{"compound": "gas-phase reaction SiF(NMe2)3 → Si(NMe2)3 + F", "method": "r2SCAN-D4//PBE0-D3(BJ)", "bond dissociation enthalpy at 298 K [kJ/mol]": 660.7}
{"compound": "adsorbed C2H4 on Al/Ni-terminated NiAl(110)", "method": "r2SCAN+rVV10//rev-vdW-DF2", "remark": "the same calculation in rev-vdW-DF2 missed its lab check", "adsorption energy (negative if bound) [eV]": -0.65, "formation energy (against CH4(g) and H2(g)) [eV]": 1.96}
{"compound": "splitting of a free SeOF2 molecule into neutral SeOF and F fragments", "method": "CCSD(T)//ωB97X-D3(BJ)", "remark": "not checked against measurements", "bond dissociation energy at 0 K [eV]": 3.77}
{"compound": "transfer of one oxygen atom from HCOOH* to the surface, leaving CHOH*, on Mo(110) initially covered with 2.3 Cp rings/nm²", "system": "slab cell with a surface area of 1.75 nm²", "method": "RPBE//rev-vdW-DF2", "remark": "not checked against measurements", "reaction energy (each species adsorbed separately) [eV]": -1.12}